Simulation summary

V2Pt3 [Cmcm] was studied in PET-OMat-S (machine-learned potential), where its volume equals 15 Å³ per atom.

Within DFT-r2SCAN, FeAlSi2 [Cmcm] (+4.5% uniaxial strain along [001]) is found to have a volume of 13 Å³ per atom.